Formula; Space group; Case; Method; Remark; Isotope shift of the harmonic wavenumber (¹⁵N in place of ¹⁴N at the defect's N) [cm-1]
indium gallium zinc oxide; P2/m, no. 10; Va(In)-N(O) associate, Ga and Zn ordered in rows, charge +4, C1 symmetry, local vibrational mode: the 5th highest of 5, mostly of atoms other than the defect's N; DFT (r2SCAN); "its lab check passed, but had no case like this; the structure may be metastable in r2SCAN; may lie within the host's longitudinal optical band"; -1.9